First-principles data

tetragonal Ga$_{5}$SiTe$_{4}$ (space group I4/m, No. 87) by PBEsol (remark: without LO-TO splitting) → ω$_{max}$(Γ) 325 cm^-1
tetragonal MnAu$_{4}$Mg$_{3}$ (space group I4/mmm, No. 139), +1.5% biaxial strain in the (001) plane by MS-PBEl → net spin moment 0.54 μB per atom
In2AlP2As (space group P3m1) by r2SCAN → calculated direct band gap 1.064 eV
Mg3Hg2SeTe4 (space group R3m) by SevenNet-0 (machine-learned potential) → atomic volume 33.9 Å^3/atom
tetragonal BaLaAlO$_{4}$ (space group I4mm, No. 107) by PBEsol → incompressibility 147 GPa
trigonal Ti$_{5}$Se$_{6}$Te$_{4}$ (space group P-3m1, No. 164) by r2SCAN+rVV10 → C$_{33}$ 37.41 GPa, C$_{44}$ 12.43 GPa, isotropic Poisson ratio (VRH) 0.234
BiScO3 (space group R3m) by PBEsol → calculated band gap 1.03 eV
monoclinic Cd$_{2}$Ge$_{3}$O$_{8}$ (space group C2/m, No. 12) by PBEsol → elastic Debye temperature θ$_{D}$ 423.7 K
MgLa4Ag2Zn (space group R-3m) by PBEsol → heat of formation -0.18 eV per atom
CrNi5C2N2 (space group Cm), at 6 GPa by r2SCAN → first-shell N bond distance (max.) 2.044 Å, (V − V$_{0}$)/V$_{0}$ -2.259 %
monoclinic Ga$_{4}$TeSe$_{3}$ (space group Cm, No. 8), +2.4% uniaxial strain along [010] by r2SCAN+D3(BJ) → first-shell Te bond distance (max.) 2.643 Å, mean transverse strain ε$_{trans}$ -0.622 %
triclinic C$_{8}$H$_{7}$ClO$_{2}$Ru (space group P-1, No. 2), +3% biaxial strain in the (001) plane by rVV10 → atomic volume 11.9 Å^3/atom
Sr3Sc2O6 (space group I4/mmm), +2.25% shear strain between [100] and [001] by EV93 → harmonic average of the effective mass of holes over crystal directions 1.364 m₀
tetragonal IrRhNi$_{4}$Al$_{6}$ (space group I4mm, No. 107) by HSE06 → calculated band gap 0.00 eV
CsNa2PSe4 (space group I-42m) by LDA → calculated direct band gap 1.549 eV
B20 cobalt monogermanide (space group P2$_{1}$3, No. 198), -2.4% biaxial strain in the (001) plane by r2SCAN → mass per unit volume 9.319 g/cc, mean NN distance 2.336 Å, shortest Ge–neighbor distance in the first coordination shell 2.336 Å, first-shell Ge bond distance (max.) 2.847 Å, ε$_{⊥}$ (normal to the (001) plane) 2.550 %; vs experiment: unstrained CoGe (Ni3Sn4 type, C2/m): density = 8.24 g/cm³ (pycnometric)